First-principles data

crystal  system  method  remark  σ_ion (total, electron impact, 70 eV) [Å²]  σ_ion (total, electron impact, 100 eV) [Å²]  σ_ion (total, electron impact, 200 eV) [Å²]  σ_ion (total, electron impact, 500 eV) [Å²]  σ_ion (total, electron impact, 1000 eV) [Å²]
gaseous ZnEt(SiMe3)  name: ethyl(trimethylsilyl)zinc  binary-encounter-Bethe (BEB) theory on Hartree-Fock orbitals with an ωB97M-V threshold  not checked against measurements  21.0  20.3  16.0  9.54  5.86
gaseous ReS2  name: rhenium disulfide  binary-encounter-Bethe (BEB) theory on Hartree-Fock orbitals with an ωB97M-V threshold  not checked against measurements; Hartree-Fock's electronic state may differ from DFT's  11.7  11.0  8.42  4.82  2.89
gaseous TiMeF2  name: difluoro(methyl)titanium  binary-encounter-Bethe (BEB) theory on Hartree-Fock orbitals with an ωB97M-V threshold  not checked against measurements; Hartree-Fock's electronic state may differ from DFT's  7.67  7.88  6.83  4.33  2.72
gaseous [GaI3]2  name: gallium triiodide dimer  binary-encounter-Bethe (BEB) theory on Hartree-Fock orbitals with an ωB97M-V threshold  not checked against measurements  33.7  31.1  23.0  13.1  7.90
gaseous WCl5(SMe2)  name: pentachloro(dimethyl sulfide)tungsten  binary-encounter-Bethe (BEB) theory on Hartree-Fock orbitals with an ωB97M-V threshold  not checked against measurements; its ionization threshold is unsure; Hartree-Fock's electronic state may differ from DFT's  27.8  26.9  21.0  12.2  7.34
gaseous In(OMe)3  name: trimethoxoindium  binary-encounter-Bethe (BEB) theory on Hartree-Fock orbitals with an ωB97M-V threshold  not checked against measurements  17.2  17.3  14.5  8.92  5.52
gaseous SnH2(CO)  name: carbonyldihydridotin  binary-encounter-Bethe (BEB) theory on Hartree-Fock orbitals with an ωB97M-V threshold  not checked against measurements  7.79  7.29  5.52  3.16  1.90
gaseous FeF2(CO)2  name: dicarbonyldifluoroiron  binary-encounter-Bethe (BEB) theory on Hartree-Fock orbitals with an ωB97M-V threshold  not checked against measurements; Hartree-Fock's electronic state may differ from DFT's  8.74  9.45  8.82  5.94  3.83
gaseous Sn(O)H  name: hydridooxotin  binary-encounter-Bethe (BEB) theory on Hartree-Fock orbitals with an ωB97M-V threshold  not checked against measurements; its ionization threshold is unsure  5.60  5.31  4.09  2.36  1.42
gaseous TeHEt  name: ethylhydridotellurium  binary-encounter-Bethe (BEB) theory on Hartree-Fock orbitals with an ωB97M-V threshold  not checked against measurements  11.2  10.5  7.87  4.42  2.63
gaseous CHFBr  name: bromofluoromethyl radical  binary-encounter-Bethe (BEB) theory on Hartree-Fock orbitals with an ωB97M-V threshold  not checked against measurements  6.68  6.59  5.34  3.20  1.96
gaseous Te(OH)(OMe)  name: hydroxo(methoxo)tellurium  binary-encounter-Bethe (BEB) theory on Hartree-Fock orbitals with an ωB97M-V threshold  not checked against measurements  10.5  10.2  8.20  4.86  2.96